When Mn_Al in wurtzite AlN (charge 0, spin 2, about C3v symmetry, nucleus: N with 1 Mn at 1.91 Å and 3 Al at 1.91 Å, 1.91 Å from the atom with the most spin) is calculated with hybrid DFT (HSE06), the site-projected net spin of p character (PAW sphere) is -0.073 electrons.
We ran hybrid DFT (HSE06) on the (Va_Al–Hf_Al) defect complex in alpha-Al2O3 [R-3c, rhombohedral] (charge 0, spin 1, about C1 symmetry, nucleus: O with 3 Al at 1.87 to 1.93 Å, 3.26 Å from the atom with the most spin) and found that its site-projected net spin of p character (PAW sphere) is 0.646 electrons.
We ran hybrid DFT (HSE06) on Ag_i in wurtzite GaN (charge +2, spin 1/2, about Cs symmetry, nucleus: N with 3 Ga at 1.90 to 2.01 Å and 1 Ag at 2.07 Å, with the most spin) and found that its site-projected net spin of p character (PAW sphere) is 0.419 electrons.
We ran hybrid DFT (HSE06) on N_i in wurtzite ZnO (charge 0, spin 1/2, about Cs symmetry, nucleus: O with 4 Zn at 1.95 to 1.98 Å, 2.99 Å from the atom with the most spin, mean of 2 alike) and found that its site-projected net spin of p character (PAW sphere) is 0.005 electrons.